[r2SCAN+rVV10] Br-terminated Si(001)-(2×1) except at the reaction site, reaction AsH3(g) → AsH2* + H* (dissociative adsorption) at the two atoms of one dimer (bare Si and bare Si), 2.36 nm² slab cell: change in activation energy on including ZPE, with the adsorbed state as the initial state = -0.09 eV, zero-point energy correction to the transition-state energy relative to the separated reactants = 0.00 eV, ZPE shift of the initial-state adsorption energy (before reaction) = 0.09 eV, change in zero-point energy from the separated reactants to the product = 0.07 eV